Calculated properties

compound & symmetry & case & method & remark & result \\
\hline
rutile tin dioxide & - & defect pair of a substitutional nitrogen impurity at the oxygen site and a substitutional indium impurity at the tin site (N_O–In_Sn), charge +4, C1 symmetry & HSE06 at r2SCAN's lattice & - & mean separation of the defect's nitrogen atom from 2 neighbouring oxygen atoms 1.250 angstrom \\
amorphous indium gallium oxide with an atomic In:Ga ratio of 1:5 & - & H atom (neighbours Ga at 1.59 Å (which has 3 O), In at 2.34 Å (5 O); nearest O at 2.57 and 2.63 Å) at interstitial H (charge -1; as H on metal; nearest metals Ga at 1.6 Å, In at 2.3 Å, Ga at 3.0 Å, In at 3.1 Å and Ga at 3.2 Å) & DFT-r2SCAN & such values missed their lab check, which had only other elements; a learned potential made the glass; usually not the lowest form at this charge & NQCC C_Q for ²H 0.073 MHz; electric field gradient asymmetry parameter 0.10 \\
intermediate in the aqueous cleavage of the Si-N bond of Si(NHSiH3)(OH)2-NHSiH3 (a cluster model of silicon nitride) by HF with H3PO4 & - & 3 further explicit waters, etchant at 1 mol/L, its parts already together, associative path; at this point: adduct & B3LYP-D4/C-PCM & - & Si(central)–N(leaving) bond length 2.015 angstrom; Si–F distance to the incoming group 1.705 angstrom; bond angle between the newly attached and departing groups 175 degrees \\
gaseous Mg(OH)(dmap) & - & name: (1-dimethylamino-2-propoxo)(hydroxo)magnesium & binary-encounter-Bethe (BEB) theory on G0W0 levels//ωB97X-D3(BJ) & not checked against measurements & k_ion (Maxwellian electrons, kBT = 2 eV) 5.7e-16 m³/s; k_ion (Maxwellian electrons, kBT = 3 eV) 4.5e-15 m³/s; k_ion (Maxwellian electrons, kBT = 5 eV) 2.9e-14 m³/s; k_ion (Maxwellian electrons, kBT = 10 eV) 1.5e-13 m³/s \\
p(2×2) asymmetric-dimer phase of bare Ge(100) & - & gain peak (mostly the wag of CH2 bonded to C and N) in the infrared difference spectrum (after less before, reacting groups only, field normal to the surface, 20 cm-1 line width) of the step Hf(NEtMe)4 → Hf(NEtMe)3* + NEtMe*, 1.3 nm² cell & r2SCAN+rVV10 & the product may have lower forms & vibrational frequency in the harmonic approximation 1371 cm-1 \\
trigonal Nb2N (diniobium nitride) & P-31m & manganese diffusing by the vacancy mechanism, on Nb's site, paired with a vacancy of Nb, rich limits set by the pure elements or spontaneous vacancies, ignoring other compounds & optB86b-vdW on r2SCAN geometries & the same calculation in r2SCAN missed its lab check; diffusion in real samples may be far faster & diffusion activation energy at the equilibrium vacancy concentration under Nb-rich conditions 5.43 eV; diffusion activation energy at the equilibrium vacancy concentration under N-rich conditions 3.85 eV \\
uncovered (111) face of copper & - & surface Cu atom (bonded to 9 Cu, and to N of the adsorbate; 0.2 Å above the adsorbate-free surface's top heavy atom; one of 2 alike) beside the adsorbed product of the step Ta(NMe2)5 → Ta(NMe2)4* + NMe2*, coverage 1.14 per nm² & PBEsol ΔSCF on r2SCAN+rVV10 geometries & its lab check passed, but had no case like this; the product may have lower forms & Cu 2p3/2 binding energy (referenced to the Fermi level, calibrated to one measured line) 932.46 eV; Cu 2p3/2 relative binding energy (substrate line set to zero) -0.35 eV \\
C/Au(100) (single adatom) & - & - & r2SCAN+rVV10 & - & nearest-neighbor Au distance at the saddle point of the minimum-barrier hop 1.98 angstrom; adatom height at the transition state of the easiest hop, relative to the clean surface's outermost atom -0.22 angstrom; QTAIM (Bader) charge at the saddle point of the lowest-barrier hop -0.36 e; abs(μ_spin) on the adatom (Hirshfeld, easiest-hop saddle) 0.00 μB \\
the reaction Ru(acac)2(CO)2* → Ru(CH3C(O)CHC(CH2)O)(acac)(CO)2* + H* on Ru(0001) precovered with 23.9 B per nm² & - & 1.59 nm² cell, acac: acetylacetonate & harmonic transition-state theory on optB88-vdW//rev-vdW-DF2 & the same calculation in rev-vdW-DF2 missed its lab check on clean surfaces' barriers; the surface itself rearranges; the search may have missed a lower arrangement of the layer; may be too fast, as any rise to the separated fragments isn't counted & log10 k_fwd (s⁻¹) at 200 °C -0.3; log10 k_fwd (s⁻¹) at 300 °C 1.9; log10 k_fwd (s⁻¹) at 400 °C 3.5; log10 of the reactive sticking coefficient at 300 °C -1.4 \\
(2×2)-O_fcc/Ir(111) at θ_O = 0.25 & - & C atom (bonded to 3 H and C; one of 3 alike) of intact adsorbed dicobalt hexacarbonyl tert-butylacetylene, coverage 0.98 per nm² & r2SCAN ΔSCF on r2SCAN+rVV10 geometries & not checked against measurements; at best metastable, as a reacted form is lower & core-level C 1s binding-energy shift (relative to C bonded to 3 H and C in gaseous CCTBA, after adding the adsorbate-free surface's work function) -1.10 eV; initial-state part of the C 1s shift (relative to C bonded to 3 H and C in gaseous CCTBA, after adding the adsorbate-free surface's work function) 0.55 eV \\
alpha-quartz SiO2 & P3221 & B on Si's site next to S on O's site, charge +2, spin 1/2, about C1 symmetry, nucleus: O with 2 Si at 1.62 Å, 2.83 Å from the atom with the most spin & DD-PBE0 on HSE06 geometries & - & ¹⁷O Fermi contact term -15.6 MHz; ¹⁷O anisotropic HFCC A_aniso (A∥ = A_iso + 2A_aniso) -4.21 MHz; e²qQ/h for ¹⁷O -5.30 MHz; integrated spin magnetization in the atom's Voronoi volume 0.028 electrons \\
a-InGaZnO4 surface at a coverage of 6.9 OH/nm² & - & band of the O-H stretch of OH bonded to Ga (the higher in wavenumber of 2 such; one mode per cell) at the reacting site after the step O-GaMe2* + H2O → O-GaMe(OH)* + CH4 (earlier: GaMe3 binds at O-H and loses Me as CH4), 1.2 nm² cell & r2SCAN+rVV10 & not checked against measurements; one small patch, and a learned potential made the glass; the product may have lower forms & infrared band strength per cell for out-of-plane polarisation 1.5 km/mol \\
F penetration into γ-TiAl through its Al-terminated (110) surface & - & indices of the four-atom cell, the most weakly bound atom of an adsorbed layer of 4.4 F atoms/nm² (3 per cell), with the others left on the surface, from its most stable site up to 2.15 Å deep to that 2.15 to 5 Å deep & r2SCAN+rVV10 on rescaled rev-vdW-DF2 geometries & not checked against measurements; the slab may have a lower magnetic state; not the effective barrier, as the route passes a lower minimum that would trap the atom & transition-state energy relative to the initial state, excluding zero-point energy 0.71 eV \\
a-Si:H (10% H, H12Si108 cell) & - & one Xe atom, at one cell's bottleneck, in a ring of 12 Si atoms, centred 2.44 Å from the nearest atom of the undisturbed glass, closest contact Xe to Si 2.78 Å & r2SCAN+rVV10 & not checked against measurements; a learned potential made the glass; one of the path's saddles is unconfirmed, so the barrier may be too low; a lower path may be missing & ETS − E_gas for permeation (TS: highest point of the easiest path through the glass, gas: free-gas reference state) 6.40 eV; percolation barrier for diffusion through the glass, measured from the deepest site 6.59 eV; zero-point vibrational energy correction to the permeation barrier height 0.02 eV \\
TaN & P-6m2 & P migration by the interstitial mechanism, at rest P takes a site of N and pushes that atom out, at the highest saddle for diffusion within the (001) plane, P next to 3 N and 3 Ta & DFT-r2SCAN & - & net Bader charge of phosphorus -0.28 e; V_Bader(P) 10.6 Å^3 \\
RhSi & Pnma & dissolved Os, rich limits set by the pure elements or spontaneous vacancies, ignoring other compounds & RPBE on r2SCAN geometries & the same calculation in r2SCAN missed its lab check & activation energy for Rh-vacancy-mediated diffusion at equilibrium under Rh-rich conditions, referenced to the most stable site 5.53 eV; Q (V_Rh mechanism, equilibrium, Si-rich, from the most stable site) 3.95 eV \\
vacuum-separated ZrO2 (101) slab containing 8 cation planes and constructed from the non-centrosymmetric orthorhombic structure (space group Pca2_1) & - & polar axis c, with 3 HCl taken up on each face per 37 Å² cell & one-shot HSE06 on r2SCAN+rVV10 orbitals and geometries & not checked against measurements; includes the effect of the field from its faces' net charge; the bare film is only metastable; it may have no barrier to the lower form; only metastable & average adsorption energy E_ads per HCl molecule, referenced to the clean slab (negative if favourable) -1.299 eV \\
one Se atom on free-standing monolayer h-BN with a single B vacancy whose 3 rim atoms are replaced by O & - & - & r2SCAN+rVV10 & r2SCAN+rVV10 missed the one such barrier measured; bonds of the sheet break open & energy of the penetration transition state with respect to the isolated atom 3.09 eV; saddle-point energy for passage through the sheet, relative to the pristine-sheet adatom 3.54 eV \\
penetration of atomic oxygen into the scandium-terminated (010) surface of ScSi & - & axes c < a < b, the most weakly bound atom of an adsorbed layer of 10.3 O atoms/nm² (6 per cell), with the others left on the surface, from its most stable site on the surface to that up to 2.15 Å deep & rev-vdW-DF2 & not checked against measurements; metastable, as a structure with a displaced host atom lies lower; a lower minimum on the outer side makes the barrier from there higher; the saddle leads to a state with another adatom moved; not the effective barrier, as the route passes a lower minimum that would trap the atom & transition-state energy relative to the initial state, excluding zero-point energy 0.61 eV \\
O_i defect in amorphous In-Ga-Zn oxide, cation ratio In:Ga:Zn = 2:1:1 & - & at a site where it rests at charge 0 as a peroxide ion, with O bonded to In at 2.12 Å, In at 2.22 Å, and O bonded to Zn at 2.01 Å, In at 2.16 Å & DFT-r2SCAN & a learned potential made the glass; not checked against measurements, and a related check on crystals missed; a single hole may be bound too weakly; one site in one model & (0/−) charge transition level below the CBM -0.06 eV; (−/2−) charge transition level below the CBM 0.45 eV; (0/−) charge transition level above the VBM 1.24 eV \\
hydroxylated wurtzite ZnO(0001), with 5.6 bridging OH per nm² & - & recoil ejection of OH from the surface, kick along the outward normal to the group OH as a whole, which has 3 O-Zn bonds to the surface and whose O lies 0.96 Å below the highest atom, 1.08 nm² cell at 0 K & HSE06 on r2SCAN geometries & not checked against measurements; not converged with the k-mesh & E_removal (neutral OH to infinite separation, unrelaxed) 4.27 eV \\
zincblende gallium phosphide & - & defect pair of a phosphorus vacancy and a substitutional nitrogen impurity at the phosphorus site (V_P–N_P), charge +1, atom: N with 4 Ga at 1.96 to 2.09 Å, part of the defect & r2SCAN ΔSCF & such values missed their lab check; one k-point can split like atoms by about 0.3 eV & N 1s core-level binding energy shift relative to substitutional N on the P site in charge state 0 0.43 eV; N 1s initial-state CLS vs. N_P (q = 0) 0.45 eV; final-state relaxation contribution to the N 1s BE shift (reference: N on the P sublattice at charge 0) -0.02 eV \\
interstitial hydrogen near the SiO2/Si(001) heterointerface & - & 0.5 Å into the Si from interface 1, bonded to 1 O at charge +1, bonded to 1 Si at charge -1, Fermi level at the VBM of Si, against H2 molecules & HISS & one site in one model; its depth differs with its charge; not checked against measurements & formation energy of the defect with charge q = +1 0.56 eV; formation energy of the defect with charge q = -1 2.54 eV \\
polar orthorhombic (Pca21) Hf0.5Zr0.5O2 with Tm on 12.5% of the cation sites and compensating vacancies on 3.12% of the O sites & - & stress-free, one quasi-random Hf14Zr14Tm4O62 cell, single domain, axis 1 the long one and 3 along the polarization as counted from fluorite & DFT (LDA) & not checked against measurements & elastic stiffness constant C11 355 GPa; elastic stiffness constant C22 397 GPa; elastic stiffness constant C33 399 GPa; elastic stiffness constant C23 143 GPa; elastic stiffness constant C13 133 GPa; elastic stiffness constant C12 161 GPa \\
the gas-phase dissociative electron attachment e⁻ + Y(NMe2)2(OH) → Y(NMe2)(OH)⁻ + NMe2 & - & - & B2GP-PLYP-D3(BJ)//ωB97X-D3(BJ) & not checked against measurements & minimum energy thermochemically required for the reaction at 0 K 2.78 eV \\
bare InP(110) surface with no adsorbates & - & band of the In-O stretch of O bonded to In and Mo (one mode per cell) at the reacting site after the step MoO2Cl2 → MoO2Cl* + Cl*, 1.5 nm² cell & DFT-PBEsol & the product may have lower forms & average interatomic distance in the bonds that stretch 2.418 angstrom \\
adsorbed AlI3 on an Al3Sc(111) surface terminated by aluminum and scandium and already carrying 2.5 acetylacetonate ligands per square nanometer & - & 2.03 nm² cell, acac: acetylacetonate & optB88-vdW//rev-vdW-DF2 & the same calculation in rev-vdW-DF2 missed its lab check on clean surfaces; the layer rearranges into a higher form than its reference, and a lower one may exist; an adsorbed state may be short-lived & E_ads (negative if bound) -1.64 eV \\
Zn-O bond-breaking reaction between HBr and Zn(OH)(H2O)2-OZn(OH)(H2O)2 in water (model cluster for oxides of In, Ga, Zn or Sn, including IGZO and ITO) & - & 3 further explicit waters, etchant at 1 mol/L, its parts already together, a path on which the metal first binds the new group & r2SCAN-D4/SMD//B3LYP-D4 & this method missed its lab check; includes the metal's uptake of water; the metal may hold too few waters; forms with a further bridge, which can be much lower, were left out & G_rel of the 1st TS (forming Zn–Br bond, 25 °C, zero at separated reactants) -50.7 kJ/mol \\
HF2⁻ attack on a Si(OH)2F-OSiH3 cluster representing SiO2 with Si–O bond rupture in aqueous medium & - & 6 further explicit waters, etchant at 1 mol/L, associative path & r2SCAN-D4/SMD//B3LYP-D4 & this method missed its lab check; the change with temperature is unreliable & log10 k (Eyring, per bond, k in s⁻¹, 80 °C, 1 M etchant) 6.8 \\
the gas-phase insertion Pt(CH3)2(CO)2 + SiCl2 → Pt(SiCl2CH3)(CH3)(CO)2 & - & - & ωB97M-V//ωB97X-D3(BJ) & - & Eckart transmission coefficient for the highest-energy transition state at 100 °C 1; Eckart transmission coefficient for the highest-energy transition state at 200 °C 1; Eckart transmission coefficient for the highest-energy transition state at 300 °C 1; Eckart transmission coefficient for the highest-energy transition state at 400 °C 1 \\
otherwise clean Si0.75Ge0.25(001)-2×1 & - & band of the Si-H stretch of SiH bonded to three Si (one mode per cell) at the reacting site before the step Cl* + H* → HCl(g) (at neighbouring atoms of two dimers in one row (Si-Cl and Si-H)), 2.4 nm² cell & rev-vdW-DF2 & - & vibrational frequency in the harmonic approximation 2100 cm-1 \\
HfZrO4 (HZO) & Pc & substitutional carbon impurity at the oxygen site (C_O), on the O site with 1 Hf + 2 Zr neighbours at a mean 2.11 Å, net spin 1 μB at charge +1 and 0 μB at charge 0, in a metastable form at charge +1 & DFT-HSE06 & one charge is never the lowest (negative U); the host also self-traps holes; such energies were too low in their lab check & Eem for hole capture at q = 0 (vertical, if radiative) 1.90 eV; vertical photoionisation energy for hole release from charge state +1 4.06 eV \\